Simulation summary

rutile-type iridium dioxide, C incorporated on the O sublattice, 6.25% C substitution
functional: rMS-RPBEl
density of states N(E) averaged over approximately EF ± 0.4 eV: 0.449 states/eV per atom

TiCoNi₂Si₂(001) surface in No. 11, t_film = 13.9 Å
functional: HISS
density of states N(E) averaged over approximately EF ± 0.2 eV: 0.372 states/eV per atom

LaOH(112̄0) surface in No. 166, t_film = 10.0 Å
functional: DFT-HSE06
ionization energy: 4.57 eV

CdZn₂Se₃ in No. 11, 2D form, 2-layer slab
functional: DFT (LDA)
electron affinity (EA): 4.52 eV

SrBi₂O₄ in No. 12, Pd incorporated on the Bi sublattice (site 2 of 2), 12.5% Pd substitution
functional: HISS
calculated E_LUMO − E_HOMO: 2.459 eV
total magnetic moment per cell: 1 μB
maximum site-projected spin moment: 0.415 μB

CsTiO₆I(112̄0) surface in No. 149, t_film = 7.8 Å
functional: DFT-PBEsol
surface formation energy: 0.58 J/m²

Sr₂Rh₃Pt in No. 166, neutral Rh vacancy defect, pure-element reservoirs, 24-atom supercell
functional: DFT-PBEsol
defect formation enthalpy ΔHf: 1.20 eV

dithallium triselenide (Tl₂Se₃) in No. 15, (010)-oriented surface, t_film = 6.3 Å
functional: DFT-HSE06
electron affinity (EA): 3.51 eV

HfNb3O6 in R-3, Ta substituting for Hf, 1 in 4
functional: SOGGA
remark: doubtful: the moment doesn't fit the electron count, so bands are partly filled on this k-mesh
calculated largest eigenvalue gap in the neighborhood of the Fermi level: 0.763 eV
calculated E_LUMO − E_HOMO: 0.000 eV

MAX-phase niobium gallium carbide
functional: DFT-PBEsol
density of states N(E) averaged over approximately EF ± 0.4 eV: 0.398 states/eV per atom

ZrIrGa5 in P4/mmm, Li substituting for Ga (12-fold site), 1 in 20
functional: optB88-vdW
density of states N(E) averaged over approximately EF ± 0.4 eV: 0.362 states/eV per atom

Cs₂Zn₃S₄ in No. 72, neutral S vacancy defect, supercell size: 36 atoms
functional: DFT-r2SCAN
mean outward displacement of first-shell atoms from the defect site: -0.253 angstrom
maximum change in position of a host atom: 0.347 angstrom